Calculations on SrSCl (Immm, #71) with r2SCAN yield a r2SCAN high-frequency relative permittivity of 3.29.
With r2SCAN, we obtain for olivine-type Cd2GeO4 a r2SCAN high-frequency relative permittivity of 3.84.